Computed values

Task: estimate the r2SCAN-D4//ωB97X-D3(BJ) result for the gas-phase ion-pair formation e⁻ + AlH(OH2) → Al(OH2)⁺ + H⁻ + e⁻ (remark: not checked against measurements; a structure keeps a stray imaginary mode).
Answer: minimum energy thermochemically required for the reaction at 0 K 7.55 eV

Q: What does r2SCAN ΔSCF on r2SCAN+rVV10 geometries give for a C atom (in C6H18N3Sn; bonded to 3 H and N; one of 6 alike) of the adsorbed product of the step O-H* + Sn(NMe2)4 → O-Sn(NMe2)3* + HNMe2 on hydroxylated wurtzite ZnO(0001) (5.6 bridging OH/nm²) (adsorbed at a surface density of 0.92 × 10¹⁴ per cm²) (remark: not checked against measurements; the slab has an unscreened polarization field; the product may have lower forms)?
A: The ΔE_B(C 1s) vs. gas-phase Sn[N(CH3)2]4 (C bonded to 3 H and N) is -2.01 eV, the initial-state shift ΔE_init(C 1s) relative to C bonded to 3 H and N in a free Sn(NMe2)4 molecule is -1.15 eV and the final-state (screening) part of the C 1s shift (relative to C bonded to 3 H and N in gaseous Sn(NMe2)4) is -0.86 eV.

Task: estimate the DFT (LDA) result for indium-doped wurtzite GaN (16.7% of cation sites) ((0001) thin film under -2% biaxial strain, one quasirandom Ga40In8N48 supercell) (remark: not checked against measurements).
Answer: unit-cell parameter a 3.146 Å and c lattice parameter 5.284 Å

Q: What does harmonic transition-state theory on RPBE//rev-vdW-DF2 give for the reaction Ir(acac)(CO)2* → Ir(CO)2* + acac* on Ir(111) precovered with 2.5 acac per nm² (1.61 nm² cell, acac: acetylacetonate) (remark: DFT didn't follow the whole path; may be too fast, as any rise to the separated fragments isn't counted)?
A: The log₁₀ of the reaction probability per gas-surface collision at 300 °C, without blocking by the layer is -39.9.

Task: estimate the ωB97X-D3(BJ) result for the reactant complex of the gas-phase abstraction Pt(MeCp)(CH3)3 + Cl → Pt(cyclo[C(CH2)CHCHCHCH])(CH3)3 + HCl (doublet).
Answer: relative entropy at 298 K and 1 bar (vs. separated reactants) -117.4 J/(mol K), Pt···Cl separation in the additional bonding contact between the reactants 2.38 Å, bond order (Mayer) of the additional Pt···Cl bonding interaction between the reactants 0.68, Hirshfeld fragment charge (first reactant) 0.39 e and fragment spin population of reactant 1 0.98

Q: What does DFT-PBEsol give for an isolated Al adatom on single-layer MoS2 (not reacted with the substrate) (remark: the same calculation in r2SCAN+rVV10 missed its lab check)?
A: The energy gain on adsorption of an isolated atom, E(slab) + E(free atom) − E(adatom/slab) is 1.65 eV.

Task: estimate the r2SCAN+rVV10 result for initially bare W(110), after adsorbing 14.2 Cl per nm² (0.85 nm² cell) (remark: a rebuilt layer, which a real surface needn't reach).
Answer: mean net atomic charge (Bader) before modification, surface W that gains 1 added Cl neighbors -0.07 e, average Bader charge on surface W atoms with 1 added Cl, after surface modification 0.28 e, avg. W-W back bond length, surface before modification, intact bonds, surface W with 1 added Cl 2.717 Å and mean bond distance from surface W carrying 1 added Cl to its back-bonded W neighbours, intact bonds, after modification 2.712 Å

Q: What does r2SCAN+rVV10 give for C2H6 on clean MgO(100) (non-dissociative adsorption, θ = 0.71 nm⁻²)?
A: The adsorption-induced deformation energy of the surface is 0.00 eV, the distortion energy of the adsorbate, E_dist,ads is 0.00 eV, the interaction energy of the deformed adsorbate and surface is -0.25 eV and the E_ads,nl (nonlocal dispersion part of the adsorption energy) is -0.14 eV.

Q: What does PBEsol on HSE06 geometries give for the carbon interstitial (C_i) in beta-Si3N4 (charge +1, spin 1/2, about C1 symmetry, nucleus: N with 3 Si at 1.71 to 1.73 Å, 2.77 Å from the atom with the most spin)?
A: The isotropic hyperfine parameter A_iso of ¹⁴N is 5.71 MHz, the axial part b of the ¹⁴N hyperfine interaction (A∥ = a_iso + 2b) is 1.33 MHz, the ¹⁴N nuclear quadrupole coupling constant is -1.91 MHz and the ∫(ρ↑ − ρ↓) dV over the atom's Voronoi cell is 0.026 electrons.

Task: estimate the LAK on r2SCAN geometries result for an O atom (bonded to 2 In, 1 Ga and 1 Zn at 1.89 to 2.24 Å) in melt-quenched amorphous InGaZnO4 (quench rate 3 K/ps) (defect-free, melt-quenched sample 8) (remark: such values missed their lab check; a learned potential made the glass).
Answer: ¹⁷O quadrupolar coupling constant C_Q -1.81 MHz

Q: What does r2SCAN ΔSCF on r2SCAN+rVV10 geometries give for a Mo atom (in F5Mo; bonded to 5 F, and to Si and Ni of the surface) of reacted MoF6 (split into F4Mo (on Ni and Si) and 2 × F (on Si)) on clean NiSi(010) (Pnma setting, b the shortest axis) (adsorbed at a surface density of 0.89 × 10¹⁴ per cm²) (remark: not checked against measurements; the thin slab distorts; the surface is metastable, as it has a lower form; other products may be lower; less sure for a transition metal in a compound)?
A: The shift in Mo 3d5/2 core ionisation energy (binding energy plus adsorbate-free surface work function) relative to molybdenum attached to 6 F in MoF6 gas is -9.65 eV, the initial-state contribution to ΔCEBE(Mo 3d5/2) w.r.t. Mo bonded to 6 F in an isolated MoF6 molecule, with the work function φ of the adsorbate-free slab added is -4.77 eV and the screening contribution to the Mo 3d5/2 binding energy shift with respect to Mo bound to 6 F in gaseous MoF6, with the work function of the adsorbate-free surface added is -4.88 eV.

Q: What does DFT-r2SCAN give for the (32-52) twin in WC-type TaN?
A: The d_min(N-N) is 2.65 Å, the N-Ta distance of closest approach is 2.01 Å and the d_min(Ta-Ta) is 2.83 Å.

Q: What does B2GP-PLYP-D3(BJ)//ωB97X-D3(BJ) give for the gas-phase dissociative electron attachment e⁻ + IMe → C5H7N2 (SMILES [CH2]n1[c-][n+](C)cc1) + H⁻ (parent molecule: 1,3-dimethylimidazol-2-ylidene) (remark: not checked against measurements)?
A: The minimum energy thermochemically required for the reaction at 0 K is 3.46 eV.

Q: What does CCSD(T)//ωB97X-D3(BJ) give for the gas-phase dissociative ionization e⁻ + GaMeF2 → GaMeF⁺ + F + 2 e⁻ (remark: not checked against measurements)?
A: The minimum energy thermochemically required for the reaction at 0 K is 12.89 eV.

Q: What does DFT-r2SCAN give for an O atom (bonded to 3 In and 1 Zn; 2.90 Å from the defect) at an O vacancy holding one H (charge +1; as H on metal; the missing O was bonded to 1 In, 1 Ga and 2 Zn; nearest metals Zn at 1.8 Å, Zn at 2.1 Å, In at 2.5 Å, Ga at 2.9 Å and Zn at 3.4 Å) in a-In–Ga–Zn–O with cation ratio In:Ga:Zn = 4:2:3 (remark: such values missed their lab check; a learned potential made the glass)?
A: The ¹⁷O quadrupolar coupling constant C_Q is 3.16 MHz and the electric-field-gradient (EFG) asymmetry η is 0.59.

Task: estimate the DFT-r2SCAN result for the Ru-decorated Σ9 (221)[1-10] symmetric tilt grain boundary in fcc Cu (occupying Cu lattice sites, 2.61 solutes per nm²) (remark: the solute's site lies off the boundary plane).
Answer: smallest distance between an ruthenium atom and any copper atom 2.53 Å, Bader charge on the ruthenium solute -0.23 e and normal expansion relative to the clean grain boundary 0.05 Å

Q: What does harmonic transition-state theory on optB88-vdW//rev-vdW-DF2 give for the reaction H2O* → OH* + H* on Rh(111) precovered with 7.9 O per nm² (1.01 nm² cell) (remark: the same calculation in rev-vdW-DF2 missed its lab check on clean surfaces' barriers; the barrier may be too high, as the path starts above the reactants' lowest state; the layer rearranges into a higher form than its reference, and a lower one may exist; the search may have missed a lower arrangement of the layer)?
A: The log₁₀ of the reaction probability per gas-surface collision at 300 °C, without blocking by the layer is -16.1.

Q: What does rev-vdW-DF2//r2SCAN+rVV10 give for the etch step (*O)3Si(OH) + HF(g) → (*O)2SiF(OH) + *OH (HF breaking the Si-O back bond, with a neighbouring group of the surface as the proton's relay) on a-SiO2 surface, OH coverage 4.1 nm⁻² (four-coordinate silicon site, initial bond distances to oxygen 1.59, 1.61, 1.64 and 1.65 Å, 1.45 nm² cell) (remark: not checked against measurements; one patch of a glass that a learned potential made; one site of one small amorphous model; the surface is metastable, as it has a lower form)?
A: The adsorption energy E_ads prior to reaction, with negative values for exothermic adsorption is -0.73 eV, the ΔE from the separated reactants to the product is -1.23 eV and the E_rxn at the lowest-energy site found, separated reactants → product is -1.34 eV.

Q: What does r2SCAN+rVV10//rev-vdW-DF2 give for the reaction Ru(dmpd)2* → Ru(CH3C(CH)CHC(CH2)CH3)(dmpd)* + H* on Ru(0001) precovered with 3.8 NH per nm² (1.59 nm² cell, dmpd: 2,4-dimethylpentadienyl) (remark: the same calculation in rev-vdW-DF2 missed its lab check on clean surfaces' barriers; the barrier may be too low, as DFT didn't follow the whole path)?
A: The transition-state energy relative to the adsorbed reactant is 0.18 eV.

Task: estimate the DFT-HSE06 result for AlN (wurtzite), Ga content 8.33% and Lu content 8.33% of cation sites (cell and ions relaxed to zero stress, one Al40Ga4Lu4N48 SQS cell, single ferroelectric domain) (remark: the same calculation in r2SCAN+rVV10 missed its lab check).
Answer: piezo coefficient d33 6.6 pm/V, piezo coefficient d31 -2.7 pm/V, piezo coefficient d15 -3.1 pm/V and thin-film piezoelectric coefficient d33,f along c, substrate-clamped 4.69 pm/V

Task: estimate the RPBE//rev-vdW-DF2 result for the reaction Ti(N(CH3)2)2(Cp)* → Ti(N(CH3)2)2* + (Cp)* on Si-terminated TiSi(210) (axes b < c < a) (remark: the saddle has no imaginary mode on a rigid slab; the surface itself rearranges; DFT didn't follow the whole path).
Answer: transition-state energy relative to the adsorbed reactant 0.59 eV

Task: estimate the rev-vdW-DF2 result for Ti(C2H4)(CH3)Cl2* on γ-TiAl(110) with Al termination.
Answer: smallest bond length between Ti of the adsorbate and Al of the surface 2.69 Å, d_min(Ti_ads-Ti_surf) 2.71 Å, smallest bond length between C of the adsorbate and Al of the surface 2.06 Å, smallest bond length between Cl of the adsorbate and Al of the surface 2.36 Å, r_max(Ti–C), adsorbate-internal bonds 2.39 Å and C–C bond distance in the adsorbate 1.54 Å

Q: What does RPBE give for SiC [P6_3mc] (4H, tensile loading ∥ [10-10], uniaxial stress state) (remark: not checked against measurements)?
A: The engineering tensile strain at peak stress is 17.5 %.

Q: What does CCSD(T)//ωB97X-D3(BJ) give for the gas-phase dissociative ionization e⁻ + InCl(OH)2 → In(OH)2⁺ + Cl + 2 e⁻ (remark: not checked against measurements)?
A: The minimum energy thermochemically required for the reaction at 0 K is 11.49 eV.

Q: What does r2SCAN+rVV10 give for pseudomorphic Ti on monolayer WSe2 (1 monolayer)?
A: The work function Φ is 3.63 eV, the minimum first-layer–substrate Se distance is 2.50 Å, the Bader charge per atom in the first layer is 0.75 e, the unsigned Hirshfeld spin moment per atom in the outermost layer is 1.31 Bohr magnetons and the d-band center of the topmost atomic layer (E_F = 0) is 0.71 eV.

Task: estimate the harmonic transition-state theory on rev-vdW-DF2 result for SiBr2Cl* → SiBrCl* + Br* on the Si-terminated Mo3Si(110) surface (remark: this method missed its lab check on barriers).
Answer: log10 k_f(200 °C) in s⁻¹ 10.6, log10 k_f(300 °C) in s⁻¹ 10.9, log10 k_f(400 °C) in s⁻¹ 11.2 and log10(k_rev/s⁻¹) at 300 °C, per site at unit coverages 11.1

Task: estimate the ωB97M-V//ωB97X-D3(BJ) result for gaseous H3PO3 (name: phosphonic acid).
Answer: change in cation energy upon geometry optimization from the neutral structure -0.83 eV

Q: What does r2SCAN-D4//ωB97X-D3(BJ) give for gaseous CoMe2 (name: dimethylcobalt) (remark: not checked against measurements; not a one-electron transition, so may not be a spectrum's first strong band)?
A: The ionisation energy (vertical) is 8.40 eV.

Q: What does DFT-r2SCAN give for an O atom (neighbours Zn at 1.90 Å (which has 4 O), Zn at 1.96 Å (4 O), In at 2.15 Å (5 O), In at 2.51 Å (6 O); 2.7 Å from the defect) at an O vacancy holding one H (charge +1; as H on metal; the missing O was bonded to 3 In and 1 Zn; nearest metals In at 1.9 Å, In at 2.5 Å, Zn at 2.6 Å, In at 2.7 Å and In at 3.3 Å) in a-In–Ga–Zn–O with cation ratio In:Ga:Zn = 2:1:1 (remark: not checked against measurements; a learned potential made the glass; includes a lasting rearrangement of the glass; without the cell's charged background, about 0.2 eV higher per unit of positive charge; with the core hole its sign may differ)?
A: The O 1s BE shift (initial state only) vs. mean O BE of the defect-free film is 0.24 eV and the change in the atom's initial-state O 1s binding energy on introducing the defect is 0.73 eV.

Q: What does RPBE//rev-vdW-DF2 give for TiI4 adsorbed on Si/Ti-terminated Ti5Si3(0001) (remark: the same calculation in rev-vdW-DF2 missed its lab check; its magnetic state may differ from rev-vdW-DF2's; the program warned about an electronic state; some starts fell apart, so it may be short-lived)?
A: The binding energy to the surface (negative if bound) is -1.66 eV and the formation energy with Ti(s), HI(g) and H2(g) as reference states is -6.03 eV.

Q: What does RPBE//rev-vdW-DF2 give for AlH3* + CoCl2* -> AlH3Cl* + CoCl* on Al/Co-terminated CoAl (110) (remark: the program warned about an electronic state; only an estimate, as no saddle converged; the top lies below the separated reactants or products)?
A: The E_act vs. separately adsorbed reactants is -0.30 eV.

Task: estimate the r2SCAN+rVV10 on rescaled rev-vdW-DF2 geometries result for inward migration of hydrogen at the stepped (321) surface of molybdenum (most weakly bound atom of a 14.4 atoms/nm² H adlayer (8 per cell), the rest remaining adsorbed, from its most stable subsurface site within 2.15 Å of the surface to its most stable site at a depth of 2.15–4.3 Å) (remark: not checked against measurements).
Answer: overall classical barrier height (ZPE excluded) 0.50 eV